Calculated properties

r2SCAN predicts that Cu$_{2}$Au$_{2}$Zn$_{3}$ in #166 has a computed band gap of 0.00 eV.
HSE06 predicts that ErScO$_{2}$Se in #11 (remark: 4f levels left out) has a computed band gap of 3.29 eV.
r2SCAN predicts that SrAgGa2Ge in Imm2 has a computed band gap of 0.00 eV.
HSE06 gives PbCoBr$_{4}$ in #63 a computed band gap of 3.31 eV.
HSE06 gives ZnSc2VO6 in P1 a computed band gap of 2.85 eV.
HSE06 gives MnGa$_{2}$I$_{4}$Br$_{4}$ in #12 a computed band gap of 3.40 eV.
r2SCAN gives Na2Mn(NH2)4 in P21/c a computed band gap of 1.74 eV.
When YSi2 (phase not stated) is measured, the band gap is 0 eV (metallic, no gap). r2SCAN gives YSi2 in P6/mmm a computed band gap of 0.00 eV.
r2SCAN gives ScNi5 in Cmmm a computed band gap of 0.00 eV.
HSE06 predicts that CaLa$_{9}$Cr$_{5}$Ti$_{5}$O$_{30}$ in #1 has a computed band gap of 1.65 eV.
HSE06 gives A-site-ordered perovskite SmCu3Fe4O12 (remark: 4f levels left out) a computed band gap of 2.09 eV.
r2SCAN predicts that hexagonal SrHgRuO5 in P63/m, no. 176 has a computed band gap of 1.05 eV.
HSE06 predicts that Sm$_{2}$SiCl$_{2}$ in #164 (remark: 4f levels left out) has a computed band gap of 0.24 eV.
HSE06 predicts that MgCrV(PO4)2F2 in P-1 has a computed band gap of 3.28 eV.
r2SCAN gives RaSrCaSeO6 in F-43m a computed band gap of 3.07 eV.
r2SCAN gives ZrPdAg in #107 a computed band gap of 0.00 eV.